Calculated properties

compound; space group; case; method; remark; result
2-atom Pd cluster on the bare InP(110) surface; -; lowest energy found, reactions with the surface allowed; rev-vdW-DF2; "the same calculation in r2SCAN+rVV10 missed its lab check; an atom lies within the surface; it reacts with the surface, and a lower structure may well be missing"; "energy per atom relative to the bulk metal 0.35 eV; binding energy per atom against free atoms (positive if bound) 3.68 eV"
outward diffusion of F at the Co/Si-terminated CoSi(100) surface; -; the most weakly bound atom of an adsorbed layer of 5.1 F atoms/nm² (4 per cell), with the others left on the surface, from its most stable site up to 2.15 Å deep to that on the surface; rev-vdW-DF2; "not checked against measurements; the saddle leads to a state with another adatom moved"; "overall barrier (without zero-point energy) 0.06 eV; zero-point correction to the barrier -0.02 eV; rate prefactor (300 °C) 5.9e+12 s⁻¹"
hydroxylated α-Al2O3(0001), with 15.3 bridging OH per nm²; -; ordered monolayer of the aminosilane C10H16F9NSi (O-H* + R-SiMe2(NMe2) → O-SiMe2R* + HNMe2, R = 1H,1H,2H,2H-perfluorohexyl), 2.56 molecules per nm², 2 per cell; r2SCAN+rVV10 on rev-vdW-DF2 geometries; "this kind of calculation missed its lab check; such changes were mostly too negative"; change in work function on coating (the step in the vacuum level, with no band bending) 1.26 eV
a-In2O3; -; O atom (of those within 4 Å) whose 1s level changes most at an O vacancy holding one H (charge +1); LAK ΔSCF on r2SCAN geometries; "not checked against measurements; a learned potential made the glass; without the cell's charged background, about 0.2 eV higher per unit of positive charge; some sites include a lasting rearrangement of the glass"; "core-level O 1s binding-energy shift (relative to its element's mean in the defect-free film, mean over 21 sites) 0.07 eV; core-level O 1s binding-energy shift (relative to its element's mean in the defect-free film, lowest of 21 sites) -0.40 eV; core-level O 1s binding-energy shift (relative to its element's mean in the defect-free film, highest of 21 sites) 0.75 eV; core-level O 1s binding-energy shift (relative to its element's mean in the defect-free film, mean over the 10 sites where it's bonded to 3 In) -0.07 eV; core-level O 1s binding-energy shift (relative to its element's mean in the defect-free film, mean over the 11 sites where it's bonded to 4 In) 0.20 eV"
bare amorphous HfO2 substrate; -; "surface O atom (bonded to 3 Hf, and to Hf of the adsorbate; 1.2 Å below the adsorbate-free surface's top heavy atom) beside reacted HfCl4 (split into Cl3Hf (on Hf and O) and Cl (on Hf)), adsorption density 0.84 nm⁻²"; r2SCAN ΔSCF on r2SCAN+rVV10 geometries; "its lab check passed, but had no case like this; one small patch, and a learned potential made the glass; other products may be lower"; "core-level O 1s binding energy (from the vacuum level of the adsorbate-free surface, calibrated to one measured line) 536.00 eV; core-level O 1s binding-energy shift (relative to the substrate's own line) 0.40 eV; initial-state part of the O 1s shift (relative to the substrate's own line) 0.48 eV; final-state (screening) part of the O 1s shift (relative to the substrate's own line) -0.08 eV"
C6H6 adsorbed on tetragonal MoSi2(110) with mixed Mo/Si termination; -; -; optB88-vdW//rev-vdW-DF2; the same calculation in rev-vdW-DF2 missed its lab check; "adsorption energy (negative if bound) -0.82 eV; formation energy (against CH4(g) and H2(g)) 5.46 eV"
gas-phase dissociation Te(NH2)(OtBu) → Te(OtBu) + NH2; -; -; B2GP-PLYP-D3(BJ)//ωB97X-D3(BJ); not checked against measurements; bond dissociation energy at 0 K 2.35 eV
α-quartz silica; P3_221; zirconium-zirconium pair (ZrSi–ZrSi), charge +1, spin 1/2, about C1 symmetry, nucleus: Si with 4 O at 1.59 to 1.63 Å, 3.5 Å from the atom with the most spin; r2SCAN on HSE06 geometries; -; net spin on the atom (in its Voronoi cell) 0.000 electrons
heavily tellurium-doped BAs (F-43m, 1.1×10²¹ dopant atoms/cm³ on 3.12% of the arsenic sites); -; periodically doped with neutral impurities, r2SCAN cell parameters from before doping, excluding SOC; LAK on r2SCAN geometries; the same calculation in HSE06 missed its lab check; "optical effective mass (undoped host with as many electrons in rigid bands) 0.376 m_e; unscreened plasma energy (undoped host with as many electrons in rigid bands) 2.04 eV"
nitrogen incorporated in place of oxygen in an amorphous In-Zn-O network (In-to-Zn ratio of 1 to 5); -; O site originally coordinated by two Zn at 2.08 and 2.08 Å and two In at 2.20 and 2.31 Å; hybrid DFT (HSE06); "a learned potential made the glass; not checked against measurements, and a related check on crystals missed; a single hole may be bound too weakly; one site in one model; includes a lasting rearrangement of the glass"; effective correlation energy U -0.49 eV
freestanding WS2 monolayer with adsorbed ClF3; -; 0.72 intact molecules per nm²; r2SCAN+rVV10; -; "deformation energy of the surface 0.00 eV; deformation energy of the adsorbate 0.03 eV; interaction energy of the deformed adsorbate and surface -0.40 eV; nonlocal dispersion term of the adsorption energy -0.20 eV; zero-point energy change on adsorption 0.01 eV; highest harmonic wavenumber of the adsorbate 645 cm-1"
vacancy-compensated Na-doped HfO2 in the antipolar Pbca structure, 6.25% Na on cation sites, 4.69% V_O on O sites; -; zero pressure, one Hf30Na2O61 SQS; DFT-PBEsol; not checked against measurements; energy relative to the polar Pca21 phase -12.7 meV per formula unit
ZnS (zinc sulfide); F-43m; Ag substituting for Zn at an intrinsic stacking fault (ISF) on (111), net charge -1 e; PBEsol on r2SCAN geometries; not checked against measurements; "segregation energy (on the site nearest the fault plane, negative if bound, from the side of the polar fault on which the guest's energy is lower) 0.010 eV; segregation energy (on the lowest site near the fault, negative if bound, from the side of the polar fault on which the guest's energy is lower) -0.005 eV"
Ge (germanium); -; copper on a lattice site (CuGe), at the measured lattice, charge -2, spin 1/2, about Cs symmetry, nucleus: Ge with 4 Ge at 2.45 to 2.46 Å, 2.46 Å from the atom with the most spin, mean of 2 alike; PBEsol on HSE06 geometries; "probably depends on the cell's size; sensitive to the k-mesh; the isotropic part lacks core polarization"; "isotropic ⁷³Ge hyperfine coupling a -5.75 MHz; axial ⁷³Ge hyperfine coupling b (A∥ = a + 2b) -1.30 MHz"
gaseous RhF2(NH2); -; name: amidodifluororhodium; binary-encounter-Bethe (BEB) theory on G0W0 levels//ωB97X-D3(BJ); "not checked against measurements; a ground state's spin is unsure"; "total electron-impact ionization cross section at 12 eV 0.267 Å²; total electron-impact ionization cross section at 15 eV 1.15 Å²; total electron-impact ionization cross section at 20 eV 3.29 Å²; total electron-impact ionization cross section at 30 eV 6.50 Å²; total electron-impact ionization cross section at 50 eV 9.55 Å²; total electron-impact ionization cross section at 70 eV 10.6 Å²"
cubic yttrium oxide; -; zirconium-aluminum pair (ZrY–AlY), most stable configuration of each charge state; hybrid DFT (HSE06); not checked against measurements; "lowest principal value of the elastic dipole (positive if it expands the crystal) (charge +1, Fermi level at the valence band top) -24.1 eV; middle principal value of the elastic dipole (positive if it expands the crystal) (charge +1, Fermi level at the valence band top) -11.5 eV; highest principal value of the elastic dipole (positive if it expands the crystal) (charge +1, Fermi level at the valence band top) -7.4 eV"
a-Ga2O3; -; "O atom (bonded to 3 Ga; 3.64 Å from the defect) (the lower in coupling of 2 such) at an O vacancy holding two H (charge +2; as one H on metal and a hydroxyl; the missing O was bonded to 3 Ga; nearest metals Ga at 1.9 Å, Ga at 2.3 Å, Ga at 2.5 Å, Ga at 2.7 Å and Ga at 2.9 Å)"; HSE06 on r2SCAN geometries; "such values missed their lab check; a learned potential made the glass"; quadrupole coupling C_Q of ¹⁷O 4.94 MHz
phosphorus-doped oxide (PSG) with 1 P per 8 Si (Si32P4O74 cell); -; reaction P=O + H2 → P(H)-OH of one molecule with one P=O bond, for one 1.45 Å bond taken as typical, with the attacked P fourfold coordinated by O at 1.45, 1.57, 1.57 and 1.58 Å and the doubly bonded O 1-fold coordinated by P; PBE0-D3(BJ) on r2SCAN+rVV10 geometries; "not checked against measurements; the glass is a bond-switching model"; energy of the molecule beside the bond before it reacts (relative to the free gas and the empty glass) -0.14 eV
near-interface Si dangling bond (3 × C back bonds) with CH3 added, SiO2 on polar 4H-SiC faces; -; at a depth of 0.8 Å in 4H-SiC, measured from interface 1 between its Si face (0001) and SiO2; hybrid DFT (HSE06); "one site in one model; its depth differs with its charge"; net spin moment (charge state 0) 0.00 μB
SiGe etching by aqueous HF2⁻ plus NH4⁺ (cluster GeH(OH)2-SiH3, Ge-Si bond broken); -; microsolvated by 3 additional H2O, c(preassociated etchant) = 1 mol/L, associative path; ωB97M-V/C-PCM//B3LYP-D4; this method missed its lab check; "Gibbs energy of the reactant complex relative to the separated reactants (25 °C) 16.1 kJ/mol; Gibbs energy of the first intermediate relative to the separated reactants (adduct, 25 °C) 28.0 kJ/mol; Gibbs energy of the second transition state relative to the separated reactants (Ge-Si breaks, 25 °C) 152.4 kJ/mol; Gibbs energy of the second intermediate relative to the separated reactants (with the bond broken and a new group on the center, 25 °C) 141.0 kJ/mol; Gibbs energy of the third transition state relative to the separated reactants (2 H transfers, 25 °C) 149.3 kJ/mol; Gibbs energy of the product complex relative to the separated reactants (25 °C) -34.7 kJ/mol"
(0001)-oriented wurtzite-phase ZnO, surface-hydroxylated to 5.6 bridging OH groups/nm²; -; "surface O atom (bonded to H and 2 Zn; accepting an H bond from N; 0.4 Å above the adsorbate-free surface's top heavy atom) beside intact adsorbed HNMe2, adsorption density 0.92 nm⁻²"; HSE06 ΔSCF on r2SCAN+rVV10 geometries; "the slab has an unscreened polarization field; the slab's own field lowers the top's lines by roughly 0.2 eV against the substrate's; a bond of the surface opens"; "core-level O 1s binding energy (from the vacuum level of the adsorbate-free surface, calibrated to one measured line) 534.53 eV; core-level O 1s binding-energy shift (relative to the substrate's own line) 1.42 eV"
rock salt-type AlN:Li,Hf (2.08% Li, 4.17% Hf, relative to all cations); -; zero pressure, one Al45Hf2LiN48 SQS; HSE06 on r2SCAN+rVV10 geometries; this method missed its lab check; computed band gap (counting any defect levels) 3.4 eV
MgO (magnesium oxide); -; vacancy-aluminum pair (VMg–AlMg), charge +1, spin 1, about C2v symmetry, nucleus: Mg with 6 O at 2.01 to 2.23 Å, 2.23 Å from the atom with the most spin, mean of 2 alike; r2SCAN on HSE06 geometries; the isotropic part lacks core polarization; "isotropic ²⁵Mg hyperfine coupling a 2.28 MHz; axial ²⁵Mg hyperfine coupling b (A∥ = a + 2b) -0.33 MHz"
elementary step C2H5* + O* → C2H4* + OH* on Ir(100); -; -; rev-vdW-DF2; a lower path, on which other bonds change too, may exist; "C-H distance in the transition state (breaking bond) 1.32 Å; H-O distance in the transition state (forming bond) 1.34 Å; magnitude of the transition state's imaginary frequency (rigid slab) 1439 cm-1; net Bader charge on the adsorbate in the transition state -0.67 e; zero-point correction to the forward barrier -0.15 eV"